Simulation summary

crystal	space group	functional	theoretical band gap [eV]
KCu2VBr8	P-1, #2	hybrid DFT (HSE06)	0.56